When a neutral Mg-on-Zn antisite defect in ordered Mg₀.₅Zn₀.₅O (R3̄m) (28-atom host supercell, chemical potentials taken from the elemental phases) is calculated with SCAN (remark: doubtful: it includes the strain energy of another functional's geometry), the ΔEf is -3.05 eV. When the (110) surface of HfTiNi2Sn2 (Pmn21) (11.5 Å film) is calculated with WC (remark: doubtful: it includes the strain energy of another functional's geometry), the surface energy γ is 2.36 J/m2. We ran r2SCAN on a neutral Zr vacancy (site 3 of 3) in ordered Hf₁.₅Zr₁.₅N₂O₃ (Cm) (32-atom host supercell, chemical potentials taken from the elemental phases) and found that its ΔEf is 13.54 eV. When a (001) film of Al1 Au2 (approx. thickness 9 Å, Ga instead of the outermost Au) is calculated with PBEsol (remark: doubtful), the E_vac − EF is 4.43 eV. When Mo2 Re1 S8 Ti1 (Pmm2) is calculated with PBE+D3(BJ), the cell parameter a is 3.183 angstrom, the b-axis length is 11.66 angstrom and the c lattice constant is 5.529 angstrom. When a neutral La vacancy (8-fold site) in La5Sb3 (P63/mcm) (32-atom cell, Sb-rich) is calculated with PET-OMAD-S (machine-learned potential), the ΔEf is -0.35 eV. We ran PBE on α-tantalum and found that its electronic DOS in a window of about ±0.4 eV centered on the Fermi energy is 1.272 states/eV per atom. When the (110) surface of HfZrO4 (I41/a) (3.6 Å film) is calculated with PBE, the electron affinity χ is 2.31 eV. When a neutral S vacancy (site 4 of 4) in S8 Ta1 W3 (Pmm2) (24-atom simulation cell) is calculated with r2SCAN+D3(BJ), the mean outward NN displacement Δr around the defect is -0.097 angstrom and the maximum host-atom displacement is 0.117 angstrom. We ran LDA on a sheet of TaMoSe4 (C2/m) (2 layers) and found that its E_vac − EF is 5.78 eV. When the (001) surface of rock-salt NbC (Fm-3m) (17.9 Å film) is calculated with PBE, the surface energy γ is 1.41 J/m2. Experimentally, NbC (Fm-3m) has a mean surface energy of 2.35 J/m². When lithium indium telluride (P3m1) is calculated with r2SCAN, the orientationally averaged effective hole mass (harmonic average) is 0.453 m_0.